r2SCAN+SOC run on Sr2Ca6Ir (space group Fm-3m), Cu substituting for Ir, 1 in 4 finished: near-Fermi-level density of states (DOS, window half-width ≈ 0.4 eV) = 0.900 states/eV per atom